Computed values

amorphous 4:1:1 indium-gallium-zinc oxide, In atom (bonded to 6 O at 2.06 to 2.26 Å), undefected host, quenched structure no. 5 / HSE06 on r2SCAN geometries (remark: such values missed their lab check, which had only other elements; a learned potential made the glass) / quadrupole coupling C_Q of ¹¹⁵In: 221 MHz